Calculated properties

4H-SiC [P63mc], Pd on Si's site, 4H polytype, charge -1, spin 3/2, on the hexagonal site of Si, about C3v symmetry, nucleus: Pd with 4 C at 2.08 to 2.09 Å, part of the defect and with the most spin
functional: PBEsol on HSE06 geometries
N↑ − N↓ in the atom's Voronoi cell: 0.884 electrons

monoclinic hafnium oxide, Ba incorporated on the Hf sublattice next to Sn incorporated on the Hf sublattice, charge -1, spin 1/2, about C1 symmetry, nucleus: Hf with 8 O at 2.05 to 2.85 Å, 2.14 Å from the atom with the most spin
functional: HSE06
N↑ − N↓ in the atom's Voronoi cell: -0.008 electrons
p-projected spin magnetization within the atom's PAW sphere: -0.001 electrons
d-orbital spin population in the atom's PAW sphere: -0.007 electrons

ordered Hf₀.₅Zr₀.₅O₂ [#7], F incorporated on the O sublattice next to Y incorporated on the Zr sublattice, polar orthorhombic phase, Hf and Zr in alternate (001) planes, charge -1, spin 1/2, on the O site with 1 Hf and 2 Zr at a mean 2.11 Å, about C1 symmetry, nucleus: Y with 7 O at 2.14 to 3.05 Å and 1 F at 2.34 Å, part of the defect, 4.01 Å from the atom with the most spin
functional: DD-PBE0 on HSE06 geometries
remark: this charge is never the stable one
N↑ − N↓ in the atom's Voronoi cell: 0.001 electrons

Si (silicon), Pt substitutional next to a Sn substitutional, charge +1, spin 1/2, about Cs symmetry, nucleus: Sn with 3 Si at 2.55 to 2.56 Å and 1 Pt at 2.59 Å, part of the defect, 3.92 Å from the atom with the most spin
functional: DD-PBE0 on HSE06 geometries
N↑ − N↓ in the atom's Voronoi cell: 0.011 electrons

Ge (germanium), Co substitutional, at the measured lattice, charge 0, spin 1/2, about C3v symmetry, nucleus: Ge with 1 Co at 2.35 Å and 3 Ge at 2.45 Å, 2.35 Å from the atom with the most spin
functional: HSE06
remark: may be spin-contaminated
N↑ − N↓ in the atom's Voronoi cell: 0.008 electrons
l = 0 projected spin population in the atom's PAW sphere: 0.007 electrons
p-projected spin magnetization within the atom's PAW sphere: -0.018 electrons

monoclinic zirconia, Nb incorporated on the Zr sublattice next to an O monovacancy, charge 0, spin 1/2, on the O site with 4 Zr at a mean 2.21 Å, about C1 symmetry, nucleus: Zr with 7 O at 2.05 to 2.28 Å, 3.41 Å from the atom with the most spin
functional: PBEsol on HSE06 geometries
N↑ − N↓ in the atom's Voronoi cell: 0.012 electrons